Computed values

According to HSE06, Cr substituting for Sc in MgScInS4 in Imma (1 in 4) has a theoretical widest band gap in the vicinity of the Fermi level of 1.701 eV, a theoretical HOMO-LUMO energy gap ΔEHL of 1.701 eV, a total magnetization of the cell of 3 μ_B and a maximum spin magnetic moment on a single atom of 2.981 μ_B.
At the HSE06 level, Mg2ZnTe3 in Cc shows a theoretical widest band gap in the vicinity of the Fermi level of 2.862 eV and a theoretical HOMO-LUMO energy gap ΔEHL of 2.862 eV.
At the B1WC level, a neutral zinc vacancy defect (VZn) in monoclinic CsAuZnSe₂ (cesium gold zinc selenide) in C2/m (simulation box of 30 atoms) shows a theoretical widest band gap in the vicinity of the Fermi level of 2.078 eV, a total magnetization of the cell of 2 μ_B and a maximum spin magnetic moment on a single atom of 0.235 μ_B.
According to r2SCAN, trigonal ZnCd₅Se₂Te₄ in P3m1 has a theoretical widest band gap in the vicinity of the Fermi level of 0.756 eV and a theoretical HOMO-LUMO energy gap ΔEHL of 0.756 eV.
At the HSE06 level, a nitrogen substitutional on oxygen (NO) in tetragonal Ca₂SrBaSb₂O in I4mm (1/5 substitution) shows a theoretical widest band gap in the vicinity of the Fermi level of 1.183 eV and a theoretical HOMO-LUMO energy gap ΔEHL of 0.000 eV.
At the PBEsol level, a neutral O vacancy (2-fold site) in MnHfAs2O8 in I-4m2 (36-atom cell) (remark: not the ground state) shows a theoretical widest band gap in the vicinity of the Fermi level of 0.913 eV and a theoretical HOMO-LUMO energy gap ΔEHL of 0.913 eV.
According to revM11, tetragonal ordered CaGe₀.₅Si₀.₅N₂ in I-4 has a theoretical widest band gap in the vicinity of the Fermi level of 10.76 eV and a theoretical HOMO-LUMO energy gap ΔEHL of 10.76 eV.
At the HSE12 level, a tin substitutional on gallium (SnGa) (site 2 of 2) in monoclinic Al₄Ga₃BN₈ in Cm (1/12 substitution) shows a theoretical widest band gap in the vicinity of the Fermi level of 2.849 eV, a theoretical HOMO-LUMO energy gap ΔEHL of 1.165 eV, a total magnetization of the cell of 1 μ_B and a maximum spin magnetic moment on a single atom of 0.112 μ_B.